First-principles data

Within MACE-MPA-0 (machine-learned potential), a neutral O interstitial in Hf4CuSi in P4/mcc (24-atom cell, from the pure elements) is found to have a formation energy of -4.8 eV.
Within HSE06, a neutral Se vacancy in Y6Te3Se2 in C2/m (33-atom cell, from the pure elements) (remark: doubtful: it includes the strain energy of another functional's geometry) is found to have a formation energy of 4.5 eV.
Neutral H in an interstitial position in Pd₂S₃ in Pmmn, no. 59 (palladium-rich, 30 atoms/cell) was studied in r²SCAN+D3(BJ), where its formation energy equals 0.9 eV.
Within r²SCAN+rVV10, neutral H in an interstitial position in Ba₂Pd₆AlB in C2/m, no. 12 (pure-element reservoirs, 30-atom supercell) (remark: doubtful: it includes the strain energy of another functional's geometry) is found to have a formation energy of 0.1 eV.